Simulation summary

| Formula | Functional | Remark | Allen-Feldman thermal conductivity at 300 K [W/(m·K)] | D_th at 300 K [mm²/s] |
|---|---|---|---|---|
| Ti–Te–O glass (11.7 at.% Ti, 21.7 at.% Te and 66.7 at.% O) | r2SCAN+rVV10 | a learned potential made the glass; this method failed its lab check; its conductivities tend to be low | 0.647 | 0.297 |
| Ta–La–Hf–O glass (16.2 at.% Ta, 10 at.% La, 6.1 at.% Hf and 67.7 at.% O) | r2SCAN+rVV10 | a learned potential made the glass; this method failed its lab check; its conductivities tend to be low | 0.687 | 0.305 |
| Al–B–Y–O glass (22.4 at.% Al, 8.8 at.% B, 8.8 at.% Y and 60 at.% O) | r2SCAN+rVV10 | a learned potential made the glass; this method failed its lab check; its conductivities tend to be low | 0.998 | 0.428 |
| GeSbTeSe glass (atomic ratio Ge:Sb:Te:Se = 14:16:17:53) | r2SCAN+rVV10 | a learned potential made the glass; this method failed its lab check; its conductivities tend to be low | 0.137 | 0.109 |
| Si–Al–Y–O–N glass (33.3 at.% Si, 4.9 at.% Al, 2.9 at.% Y, 20 at.% O and 38.9 at.% N) | r2SCAN+rVV10 | a learned potential made the glass; this method failed its lab check; its conductivities tend to be low | 1.15 | 0.562 |
| GeSbSe glass (atomic ratio Ge:Sb:Se = 38:26:36) | r2SCAN+rVV10 | a learned potential made the glass; this method failed its lab check; its conductivities tend to be low | 0.182 | 0.129 |
| GeTeSe glass (atomic ratio Ge:Te:Se = 5:45:50) | r2SCAN+rVV10 | a learned potential made the glass; this method failed its lab check; its conductivities tend to be low | 0.133 | 0.111 |
| AsSe glass (atomic ratio As:Se = 46:54) | r2SCAN+rVV10 | a learned potential made the glass; this method failed its lab check; its conductivities tend to be low | 0.158 | 0.116 |
| Si–Al–O–N glass (29.3 at.% Si, 12.6 at.% Al, 19.2 at.% O and 38.9 at.% N) | r2SCAN+rVV10 | a learned potential made the glass; this method failed its lab check; its conductivities tend to be low | 1.33 | 0.631 |
| amorphous Sn40Zn29Al18Ga13 oxide | r2SCAN+rVV10 | a learned potential made the glass; this method failed its lab check; its conductivities tend to be low | 0.813 | 0.318 |
| Hf–Ta–Ba–O glass (19.8 at.% Hf, 10.1 at.% Ta, 2.6 at.% Ba and 67.5 at.% O) | r2SCAN+rVV10 | a learned potential made the glass; this method failed its lab check; its conductivities tend to be low | 0.735 | 0.308 |
| amorphous Hf62Si27Zr11 oxide | r2SCAN+rVV10 | a learned potential made the glass; this method failed its lab check; its conductivities tend to be low | 0.705 | 0.305 |
| amorphous Ge44Sb21S23Se12 | r2SCAN+rVV10 | a learned potential made the glass; this method failed its lab check; its conductivities tend to be low | 0.204 | 0.137 |
| Ta–Ti–Ge–O glass (21.2 at.% Ta, 5.1 at.% Ti, 3.6 at.% Ge and 70.2 at.% O) | r2SCAN+rVV10 | a learned potential made the glass; this method failed its lab check; its conductivities tend to be low | 0.661 | 0.306 |
| In–Si–O glass (27.7 at.% In, 10.2 at.% Si and 62 at.% O) | r2SCAN+rVV10 | a learned potential made the glass; this method failed its lab check; its conductivities tend to be low | 0.670 | 0.285 |
| La–Al–O glass (36 at.% La, 4 at.% Al and 60 at.% O) | r2SCAN+rVV10 | a learned potential made the glass; this method failed its lab check; its conductivities tend to be low | 0.711 | 0.344 |
| Ti–Nb–La–O glass (20.6 at.% Ti, 7.9 at.% Nb, 4.3 at.% La and 67.3 at.% O) | r2SCAN+rVV10 | a learned potential made the glass; this method failed its lab check; its conductivities tend to be low | 0.955 | 0.392 |
| SbSe glass (atomic ratio Sb:Se = 58:42) | r2SCAN+rVV10 | a learned potential made the glass; this method failed its lab check; its conductivities tend to be low | 0.174 | 0.132 |
| Al–Y–Sr–O–N glass (23 at.% Al, 13.6 at.% Y, 6 at.% Sr, 50.5 at.% O and 6.9 at.% N) | r2SCAN+rVV10 | a learned potential made the glass; this method failed its lab check; its conductivities tend to be low | 0.867 | 0.388 |
| In–Ga–Mg–O glass (29.2 at.% In, 6.6 at.% Ga, 5.3 at.% Mg and 58.9 at.% O) | r2SCAN+rVV10 | a learned potential made the glass; this method failed its lab check; its conductivities tend to be low | 0.795 | 0.313 |
| AgGeS glass (atomic ratio Ag:Ge:S = 10:17:73) | r2SCAN+rVV10 | a learned potential made the glass; this method failed its lab check; its conductivities tend to be low | 0.197 | 0.131 |
| Nb–Ti–O glass (20.6 at.% Nb, 9.3 at.% Ti and 70.1 at.% O) | r2SCAN+rVV10 | a learned potential made the glass; this method failed its lab check; its conductivities tend to be low | 0.854 | 0.386 |
| amorphous Sb38Ge19Ag13Te30 | r2SCAN+rVV10 | a learned potential made the glass; this method failed its lab check; its conductivities tend to be low | 0.169 | 0.124 |
| Hf–Zr–O glass (20.7 at.% Hf, 12.7 at.% Zr and 66.7 at.% O) | r2SCAN+rVV10 | a learned potential made the glass; this method failed its lab check; its conductivities tend to be low | 0.894 | 0.355 |